Computed values

* film of cubic TiN(100) on cubic TiC(100): r2SCAN+rVV10 work of separation 4.15 J/m², shortest distance across 2.09 Å, contact potential -1.60 eV